First-principles data

With r2SCAN meta-GGA, we obtain for an O atom (neighbours Ga at 1.92 Å (which has 5 O), Ga at 1.94 Å (5 O), In at 2.11 Å (5 O), Ga at 2.18 Å (5 O); 2.43 Å from the defect) at an O vacancy holding two H (charge 0; as two H on metals; the missing O was bonded to 1 In and 2 Ga; nearest metals Ga at 2.0 Å, In at 2.0 Å, Ga at 2.4 Å, Ga at 3.0 Å and Ga at 3.2 Å) in amorphous InGaO_x (In/Ga = 1/5) (remark: such values missed their lab check; a learned potential made the glass) a ¹⁷O quadrupolar coupling constant C_Q of -2.31 MHz and a quadrupolar asymmetry of 0.85.
Calculations on an O atom (bonded to 3 In and 1 Zn at 2.01 to 2.30 Å) in amorphous InZnO_x (In/Zn = 2/1) (defect-free, quenched sample 4) with HSE06 on r2SCAN geometries (remark: such values missed their lab check; a learned potential made the glass) yield a ¹⁷O quadrupolar coupling constant C_Q of 3.20 MHz.